First-principles data

At the optB88-vdW//rev-vdW-DF2 level, the elementary step CH2CHC* + * → CHCHC* + H* on Rh(211) (remark: not checked against measurements) shows a reaction energy (each species adsorbed separately) of -0.23 eV. At the RPBE//rev-vdW-DF2 level, the HfSi(210) surface reaction SiH2* → SiH* + H* (Si-terminated slab, cell edges b < c < a) (remark: not checked against measurements) shows a reaction energy (each species adsorbed separately) of 0.38 eV. According to r2SCAN+rVV10//rev-vdW-DF2, the reaction C2H5* → C2H4* + H* on W(110) (remark: not checked against measurements) has a reaction energy (each species adsorbed separately) of -0.79 eV. At the optB88-vdW//rev-vdW-DF2 level, the reaction SiBr3I* → SiBr3* + I* on Si-terminated C54-TiSi2(111) (remark: not checked against measurements) shows a reaction energy (each species adsorbed separately) of -1.20 eV. At the optB88-vdW//r2SCAN+rVV10 level, the reaction HfCl4 → HfCl3* + Cl* on dried amorphous SiO2, with strained, exposed Si and 1.4 free OH per nm² (1.45 nm² cell) (remark: not checked against measurements; one patch of a glass that a learned potential made; other bonds change too; the slab has a lower form) shows a reaction energy (from the separated reactants to the adsorbed products) of -2.28 eV. At the rev-vdW-DF2 level, the elementary step TiNI3* + H* → TiNI2* + HI* on N/Ti-terminated TiN(100) (remark: this method puts whole depositions too far uphill) shows a reaction energy (each species adsorbed separately) of 1.34 eV. At the r2SCAN+rVV10//rev-vdW-DF2 level, the reaction RuH(PF3)3* → Ru(PF3)3* + H* on Ru(0001) (remark: this method puts whole depositions too far uphill) shows a reaction energy (each species adsorbed separately) of -0.17 eV. According to optB88-vdW//rev-vdW-DF2, the reaction IrCl3* + Zn* → IrCl2* + ZnCl* on the Ir(111) surface (remark: this method puts whole depositions too far uphill; a bond is so stretched that an adsorbate may be little more than its pieces) has a reaction energy (each species adsorbed separately) of -0.53 eV. According to r2SCAN+rVV10//rev-vdW-DF2, the reaction SiIN(CH3)2* → SiN(CH3)2* + I* on Si-terminated tetragonal WSi2(112) (remark: not checked against measurements) has a reaction energy (each species adsorbed separately) of -0.11 eV. At the rev-vdW-DF2 level, the reaction Mo((CH3)3CN)2* → Mo(CH3C(CH2)(CH3)N)((CH3)3CN)* + H* on Mo(111) (remark: this method puts whole depositions too far uphill) shows a reaction energy (each species adsorbed separately) of -0.08 eV. According to r2SCAN+rVV10//rev-vdW-DF2, RuSi(110) (CsCl type, Ru/Si-terminated): cyclo[CH(SiI)CHCHCHCH]* → cyclo[CH(Si)CHCHCHCH]* + I* (remark: not checked against measurements) has a reaction energy (each species adsorbed separately) of 0.08 eV. According to HSE06-D3(BJ)//r2SCAN+rVV10, the reaction MoOF4 → MoOF3* + F* at a full inhibitor layer of acetic acid (bound by AcOH + NH2* → C2H3O2* + NH3; 4.3 per nm²), less one molecule per cell, on amorphous Si3N4 with surface densities of 4.3 NH2 and 4.3 NH per nm² (in-plane cell area 1.16 nm²) (remark: not checked against measurements; its edge-sharing tetrahedra may be unusually reactive; one patch of a glass that a learned potential made; other bonds change too; the slab has a lower form) has a reaction energy (from the separated reactants to the adsorbed products) of -1.55 eV. At the RPBE//rev-vdW-DF2 level, the reaction Al(CH3CH(CH2)CH3)2(iPr-amd)* → Al(CH3CH(CH2)CH3)(iPr-amd)* + CH3CH(CH2)CH3* on Al-terminated θ-CuAl2(001) (iPr-amd: N,N'-diisopropylacetamidinate) (remark: this method puts whole depositions too far uphill) shows a reaction energy (each species adsorbed separately) of 0.15 eV. At the rev-vdW-DF2 on r2SCAN+rVV10 geometries level, the reaction Si-C + H2 → Si-H + H-C of one molecule with one Si-C bond in amorphous SiOCN containing 11 atomic percent hydrogen (modeled as Si40O40N18C10H14) (at one 1.83 Å bond picked as typical, with the attacked Si bonded to 1 O, 1 N and 2 C, and the leaving C to 4 Si at angles of 105°, 107° and 117° to the bond) (remark: the same calculation in r2SCAN+rVV10 missed its lab check on reaction energies; the glass is a bond-switching model) shows a reaction energy (from the free gas and the empty glass, negative if favourable) of 0.70 eV. According to RPBE//rev-vdW-DF2, AlH(CH3)2Cl(ads) + Ti(CH3)Cl2(ads) → Al(CH3)2Cl(ads) + TiH(CH3)Cl2(ads) on Al-terminated γ-TiAl(110) (remark: this method puts whole depositions too far uphill; a bond is so stretched that an adsorbate may be little more than its pieces; may include the slab's own magnetism) has a reaction energy (each species adsorbed separately) of -0.55 eV. According to ωB97M-V//r2SCAN+rVV10, the reaction Mo(CO)5* + H2 → Mo(CO)4(H2)* + CO on amorphous TiO2 surface model with OH at 4.1 nm⁻² and a bound Mo(CO)5 species produced from Mo(CO)6 with loss of CO (in-plane cell area 1.46 nm²) (remark: not checked against measurements; one patch of a glass that a learned potential made) has a reaction energy (from the separated reactants to the adsorbed products) of 0.46 eV, a reaction energy (from the separated reactants to the separated products) of 0.64 eV and a desorption energy of the gaseous product of 0.19 eV. At the HSE06-D3(BJ)//r2SCAN+rVV10 level, the reaction HfCl4 → HfCl3* + Cl* at a full inhibitor layer of benzenethiol (bound by PhSH + OH* → C6H5S* + H2O; 4.2 per nm²), less one molecule per cell, on amorphous HfO2 with 6.7×10¹⁴ OH/cm² (in-plane cell area 1.19 nm²) (remark: not checked against measurements; one patch of a glass that a learned potential made) shows a reaction energy (from the separated reactants to the adsorbed products) of -0.78 eV. At the RPBE//rev-vdW-DF2 level, AlH(CH3)Br(a) → Al(CH3)Br(a) + H(a) on the Al-terminated (110) face of Al3Ti (remark: this method puts whole depositions too far uphill) shows a reaction energy (each species adsorbed separately) of 0.05 eV. At the optB88-vdW//r2SCAN+rVV10 level, the reaction O-H* + AlMe2(OiPr) → O-AlMe2* + iPrOH (AlMe2(OiPr) = isopropoxodimethylaluminium) at a full inhibitor layer of aniline (bound by aniline + OH* → C6H6N* + H2O; 4.5 per nm²) on amorphous Al2O3 with 7.2×10¹⁴ OH/cm² (in-plane cell area 1.11 nm²) (remark: not checked against measurements; one patch of a glass that a learned potential made; the slab has a lower form) shows a reaction energy (from the separated reactants to the adsorbed products) of -0.67 eV and a reaction energy (from the separated reactants to the separated products) of -0.50 eV. According to r2SCAN+rVV10//rev-vdW-DF2, the reaction H2* → 2 H* on Si-terminated MnP-type RhSi(011) (axes b < a < c) (remark: not checked against measurements) has a reaction energy (each species adsorbed separately) of -0.69 eV. According to optB88-vdW//rev-vdW-DF2, the surface reaction Al(CH3)2Cl2(ads) + ScCl2(ads) → Al(CH3)Cl2(ads) + Sc(CH3)Cl2(ads) on Al/Sc-terminated Al3Sc(111) (remark: this method puts whole depositions too far uphill) has a reaction energy (each species adsorbed separately) of -0.30 eV. At the PBE0-D3(BJ) on r2SCAN+rVV10 geometries level, the reaction Si-H + H2 → Si-H + H2 of one molecule with one Si-H bond in a-Si:H supercell of composition H12Si108 (hydrogen atomic fraction 10%) (at one 1.5 Å bond picked for a low transition state, with the attacked Si bonded to 1 H and 3 Si, and the leaving H to 1 Si) (remark: the same calculation in r2SCAN+rVV10 missed its lab check on reaction energies; a learned potential made the glass; some cells of the glass have a lower form; an exchange, so it measures only a rearrangement of the glass) shows a reaction energy (from the free gas and the empty glass, with the by-product removed to the gas, negative if favourable) of 0.00 eV. According to RPBE//rev-vdW-DF2, the elementary step CNH2(ads) → NH2(ads) + C(ads) on tetragonal MoSi2(112) with Si termination (remark: not checked against measurements; the surface itself rearranges) has a reaction energy (each species adsorbed separately) of -0.29 eV. At the rev-vdW-DF2 on r2SCAN+rVV10 geometries level, the reaction Si-Si + HCl → Si-Cl + H-Si of one molecule with one Si-Si bond in hydrogenated amorphous silicon carbide (SiC:H) with 42% H (modelled as Si40C44H60) (at one 2.28 Å bond picked for a low transition state, with the attacked Si bonded to 2 C and 2 Si, and the leaving Si to 3 C and 1 Si at angles of 103°, 112° and 117° to the bond) (remark: the same calculation in r2SCAN+rVV10 missed its lab check on reaction energies; the glass is a bond-switching model; other bonds change too) shows a reaction energy (from the free gas and the empty glass, negative if favourable) of 0.92 eV.